| formula | space group | system | functional | remark | work function [eV] |
|---|---|---|---|---|---|
| MnFe2Ni2 | R-3m | (0001) surface, 4.0 Å film | HISS | doubtful: the cells may be in different spin or electronic states, so their differences needn't come from the stated change | 3.55 |
| DyTiGe | - | (001) film, about 8 Å thick, with Lu for the outermost Dy | PBEsol+SOC | - | 3.11 |
| Ti-Co compound Ti₂Co₇ | No. 69 | (001) facet, 5.8-Å-thick slab | PBEsol | doubtful | 4.91 |
| Pt-Cu-Al compound PtCu₂Al₂ | No. 156 | (112̄0) facet, 4.1-Å-thick slab | r2SCAN | - | 4.52 |
| W-Ru compound WRu₃ | No. 139 | (100) facet, 9.5-Å-thick slab | HSE06 | - | 4.69 |
| Mg2Sc2Ag3 | R-3m | (0001) surface, 14.2 Å film | HSE12s | - | 3.68 |
| Sr-Rh-Sn compound SrRh₂Sn₂ | No. 139 | (101) facet, 12.3-Å-thick slab | r2SCAN | - | 4.23 |
| scandium manganese silicide ScMnSi | No. 129 | (001) facet, 13.3-Å-thick slab | r2SCAN | - | 3.25 |
| Nb-W compound NbW | - | (111)-cut slab, thickness of about 7 Å, with substitution of the outermost Nb by Ta | PBEsol | - | 3.71 |
| Zr-Sn compound Zr₃Sn | - | (001)-cut slab, thickness of about 10 Å, with substitution of the outermost Sn by Ge | HSE06 | - | 3.87 |
| HgSb2 | I41/amd | (110) surface, 6.2 Å film | HSE06 | - | 4.46 |
| gallium aluminum germanide GaAlGe | - | (110)-cut slab, ~11 Å thick, indexed on the ordered crystal's axes, outermost Al replaced by In | PBEsol | - | 4.22 |
| CaCuBi | - | (110) film, about 9 Å thick, with Ba for the outermost Ca | PBEsol | - | 2.19 |
| Sr-In-Sn compound Sr₃In₂Sn₂ | No. 71 | (010) facet, 9.8-Å-thick slab | PBEsol | - | 3.25 |
| Mn-Al compound MnAl | No. 123 | (101) facet, 6.4-Å-thick slab | PBEsol | - | 4.68 |
| magnesium nickel silicide MgNi₂Si₂ | No. 139 | (100) facet, 11.4-Å-thick slab | HSE12s | - | 4.59 |